crystal	case	theory	remark	thermodynamic transition level ε(+1/0) relative to the valence band maximum of amorphous La₂O₃ [eV]	depth of the (+1/0) defect level below the conduction band edge of amorphous La₂O₃ [eV]	thermodynamic transition level ε(+1/0) relative to the valence band maximum of amorphous SiO₂ [eV]	depth of the (+1/0) defect level below the conduction band edge of amorphous SiO₂ [eV]
H_i near the a-La₂O₃/a-SiO₂ interface	distance to interface 2 = 1.6 Å, in a-La₂O₃, local coordination 1 La + 1 O at q = +1, 4 La at q = -1	HSE06	one site in one model; a metastable level; the H stays a proton, with its electrons on the stack's own atoms; this method missed its lab check	4.18	0.55	6.31	1.16